Simulation summary

Q: What does PET-OMat-S (machine-learned potential) give for Fe2NiB (space group I-4) (+4.5% uniaxial strain along [100])?
A: The energy relative to the unstrained structure is 5.358 meV atom⁻¹ and the uniaxial stress (+ tensile, − compressive) is 3.987 GPa.

Task: estimate the r2SCAN meta-GGA result for InCrO2 (space group C2/m) (+1.5% biaxial strain in the (010) plane).
Answer: lattice parameter a 5.227 angstrom, length of lattice vector b 2.979 angstrom, c-axis length 6.857 angstrom, density ρ 6.386 g/cm³, average distance from each atom to its closest neighbor 2.079 angstrom and shortest center-to-vertex distance in the In coordination polyhedron 2.292 angstrom

Q: What does GFN1-xTB (tight binding) give for Pb3ZnSe4 (space group R-3m) (remark: without LO-TO splitting)?
A: The highest optical phonon frequency at Γ is 189 1/cm.

Task: estimate the BEEF-vdW result for MgLa2 (space group I4/mmm).
Answer: calculated energy band gap 0.00 eV

Q: What does PET-OMat-S (machine-learned potential) give for In3Al2P2N2As (space group Pm) (+1% uniaxial strain along [001])?
A: The energy relative to the unstrained structure is 0.843 meV atom⁻¹ and the uniaxial stress (+ tensile, − compressive) is 1.320 GPa.

Task: estimate the PET-OMat-S (machine-learned potential) result for NiAuIn (space group Imma).
Answer: ΔE_f -0.15 eV per atom

Q: What does r²SCAN+D3(BJ) give for zirconium trisulfide (space group P2_1/m) (-1.5% uniaxial strain along [001])?
A: The conduction-band effective mass is 0.85 m0.

Task: estimate the DFT-LDA result for C10H6O6 (space group C2/c) (at 3 GPa).
Answer: calculated energy band gap 2.24 eV